Simulation summary

crystal	space group	case	method	remark	result	measured
PtNiGeSi(0 1 0) slab	Pmc2_1	film thickness 17.7 Å	PBE	-	density of states within about 0.2 eV of the Fermi level 0.402 states/eV per atom	-
ZrHfCN	I-4m2	-	WC	doubtful: it includes the strain energy of another functional's geometry	energy of formation -1.7 eV per atom	-
KLiTe	P4/nmm	substitutional Ni impurity at the Li site, (001)-oriented, in-plane biaxial strain of +1.5%, 1 of 8 sites doped	HSE06	-	calculated gap between filled and empty levels 2.459 eV; net spin moment of the cell 1 μB; largest spin moment on one atom 0.933 μB	-
SnSi3	R3m	substitutional Sb impurity at the Sn site, 1 out of 7	PBEsol	-	substitution energy 0.4 eV	-
α-quartz SiO2(0001) slab	-	film thickness 7.3 Å	PBE	doubtful: it includes the strain energy of another functional's geometry	surface energy 2.2 J/m²	SiO2 (quartz, P3121): mean surface energy = 0.78 J/m² (powder)
TiNiGeV(1 0 0) slab	Pmn2_1	film thickness 6.3 Å	PET-OMat-S (machine-learned potential)	-	surface energy 1.7 J/m²	-
InGaAlP3	Cm	neutral P vacancy (next to 1 Al, 1 Ga and 2 In), 36-site supercell	PBE	-	mean outward shift of the defect site's first shell of neighbours -0.166 Å; largest shift of a host atom 0.442 Å	-
TiMoAl4(0 0 1) slab	C2/m	film thickness 18.1 Å	PET-OMAD-S (machine-learned potential)	-	surface energy 1.8 J/m²	-
K2RuMoO6	P4/mmm	-	r²SCAN	doubtful	density of states within about 0.4 eV of the Fermi level 0.296 states/eV per atom	-
AuLiGa	F-43m	-	PBEsol	-	density of states within about 0.2 eV of the Fermi level 0.428 states/eV per atom; mean Fermi velocity 8.776 10⁵ m/s	-
RbKBrI	R3m	substitutional Se impurity at the Br site, 1 out of 7	vdW-DF-C09	-	calculated widest gap near the Fermi level 3.530 eV; calculated gap between filled and empty levels 0.022 eV	-
Si3N4	-	(0001)-oriented film, thickness ≈ 7 Å, P substituted for the outermost N	HSE06@PBE	-	calculated band gap 2.8 eV	-
SnGeCSi5	Cm	-	r²SCAN	-	volume 19 Å³ per atom	-
GaAl3B2AsP5	Cm	-	PET-OMat-S (machine-learned potential)	-	shear modulus (Hill average) 58.50 GPa; Young's modulus (Hill average) 145.4 GPa; highest zone-centre vibration of the computed cell 637.2 cm⁻¹; energy of mixing from GaAl3B2P6 and GaAl3B2As6 in the Cm structure -6.588 meV/atom; Poisson's ratio (Hill average) 0.243; Vickers hardness (empirical estimate) 8.834 GPa	-
Ca3CdO4(1 1 0) slab	P4/mmm	film thickness 11.9 Å	r²SCAN	-	calculated smallest direct gap 2.739 eV	-
Ni4GeSi	Pmn2_1	-	BLYP	doubtful: it includes the strain energy of another functional's geometry	energy of formation -0.1 eV per atom	-
TaNbSe3	P2_1/m	-	RPBE	doubtful: it includes the strain energy of another functional's geometry	energy of formation -0.7 eV per atom	-
InGaAs2	P3m1	substitutional Si impurity at the As site (next to 1 Ga and 3 In), 1 out of 18	PBEsol	-	calculated gap between filled and empty levels 0.000 eV	-
PtCuGaAs	P3m1	-	PBEsol	-	density of states within about 0.2 eV of the Fermi level 0.362 states/eV per atom; mean Fermi velocity 7.050 10⁵ m/s	-
YScInN3	P2_1/m	substitutional S impurity at the N site (next to 3 In, 1 Sc and 2 Y), 1 out of 12	LAK	-	calculated widest gap near the Fermi level 1.382 eV; calculated gap between filled and empty levels 0.000 eV	-
zinc-blende GaAs	F-43m	(110) surface, 16.3 Å film	WC	-	electron affinity 4.1 eV	electron affinity = 4.07 eV (single crystal, (110) face, photoelectric threshold minus gap)
CdZnSSe	P3m1	-	Stillinger-Weber (force field)	-	volume 24 Å³ per atom	-
In2PSb	P3m1	-	LDA	doubtful	density of states within about 0.4 eV of the Fermi level 0.069 states/eV per atom	-
CoCuAl3	P3m1	-	SevenNet-l3i5 (machine-learned potential)	without LO-TO splitting	top optical phonon 356 cm⁻¹	-